Calculated properties

NaBa3Ir4 (P63/mmc) was studied in r2SCAN+rVV10, from the Fermi surface, where its mean plasma frequency equals 5.50 eV.
orthorhombic Th$_{7}$In$_{9}$ (Amm2) was studied in PBE, from the Fermi surface, where its mean plasma frequency equals 2.20 eV.
triclinic Ba$_{3}$Sr$_{2}$Ge$_{3}$ (P1) was studied in r2SCAN, from the Fermi surface, where its mean plasma frequency equals 1.50 eV.
cubic KTcO$_{3}$ (Pm$\bar{3}$m) was studied in PBEsol, from the Fermi surface, where its mean plasma frequency equals 5.64 eV.
hexagonal Sr$_{2}$PtZnGe$_{2}$ (P$\bar{6}$m2) was studied in r2SCAN+rVV10, from the Fermi surface, where its mean plasma frequency equals 4.25 eV.
Within r2SCAN+rVV10, from the Fermi surface, BaTh2Se6 (Immm, orthorhombic) is found to have a mean plasma frequency of 3.87 eV.
PaPtP (P63/mmc) was studied in r2SCAN, from the Fermi surface, where its mean plasma frequency equals 1.72 eV.
Within r2SCAN, from the Fermi surface, rhombohedral V$_{3}$Co$_{3}$Ni$_{17}$P$_{6}$ (R3m) is found to have a mean plasma frequency of 1.05 eV.
Within r2SCAN, from the Fermi surface, Cs3Rh6Bi2As4 (I4/mmm) is found to have a mean plasma frequency of 3.05 eV.
Within r2SCAN+rVV10, from the Fermi surface, trigonal TaPb$_{4}$Se$_{2}$ (P3m1) is found to have a mean plasma frequency of 5.40 eV.
Within PBEsol, from the Fermi surface, Sc5Zr3In4N4 (P3m1) is found to have a mean plasma frequency of 3.67 eV.
Within r2SCAN, from the Fermi surface, MoMnPt2 (P4/mmm) is found to have a mean plasma frequency of 3.06 eV.
orthorhombic AcGeTe$_{4}$ (Pmn2$_{1}$) was studied in r2SCAN+D4, from the Fermi surface, where its mean plasma frequency equals 4.70 eV.
orthorhombic IrPt$_{4}$Al$_{2}$Si (Pbam) was studied in r2SCAN, from the Fermi surface, where its mean plasma frequency equals 3.30 eV.
Within r2SCAN, from the Fermi surface, hexagonal Y$_{3}$Ag$_{5}$ (P$\bar{6}$2m) is found to have a mean plasma frequency of 3.32 eV.
Within r2SCAN+rVV10, from the Fermi surface, hexagonal ThRh$_{3}$Ga$_{2}$ (P6/mmm) is found to have a mean plasma frequency of 4.73 eV.
orthorhombic Nb$_{2}$Pd (Fmmm) was studied in r2SCAN+rVV10, from the Fermi surface, where its mean plasma frequency equals 6.00 eV.
monoclinic RaZr$_{4}$S$_{8}$ (P2/m) was studied in r2SCAN, from the Fermi surface, where its mean plasma frequency equals 2.56 eV.
orthorhombic YRuRhB$_{2}$ (Fdd2) was studied in PBE, from the Fermi surface, where its mean plasma frequency equals 3.28 eV.
Within r2SCAN, from the Fermi surface, CsGa2SnGe3Te2 (Amm2) is found to have a mean plasma frequency of 2.19 eV.
Within r2SCAN+rVV10, from the Fermi surface, trigonal Li$_{7}$F (P$\bar{3}$m1) is found to have a mean plasma frequency of 5.42 eV.
Within r2SCAN, from the Fermi surface, CuAl2-type Zr$_{2}$Rh is found to have a mean plasma frequency of 3.59 eV.
Within r2SCAN+rVV10, from the Fermi surface, tetragonal LaCu$_{3}$PO (P4/nmm) is found to have a mean plasma frequency of 3.53 eV.
Within r2SCAN, from the Fermi surface, trigonal Ti$_{28}$Al$_{16}$N$_{17}$ (P3m1) is found to have a mean plasma frequency of 3.06 eV.